Calculated properties

formula, symmetry, functional, average of the 11 shortest interatomic distances from the Ni site [angstrom]
NiGe2 (nickel germanide), No. 12, DFT-PBEsol, 2.714
Ni-In-Ga compound Ni4InGa5, No. 8, DFT-PBEsol, 2.561
Mg-Zr-Ni-Pd compound Mg4Zr4NiPd7, No. 8, DFT-r2SCAN, 2.771